Crystal & Symmetry & Theory & Remark & Theoretical E$_{g}$(surface, semilocal) [eV] \\
\hline
Th$_{2}$C$_{2}$Te & C2/c & a search for surface states (r²SCAN, from the crystal's gap and with no slab) & with no slab calculated & 0.00 \\
TlPaO$_{3}$ & Pm$\bar{3}$m & a search for surface states (r²SCAN) & - & 3.02 \\
Ag$_{2}$ZnSnTeSe$_{3}$ & Cm & a search for surface states (r²SCAN+rVV10, from the crystal's gap and with no slab) & with no slab calculated & 0.00 \\
Cd$_{2}$Si$_{2}$AsP$_{3}$ & C2 & a search for surface states (r²SCAN) & may differ on a face or cut of like energy & 1.15 \\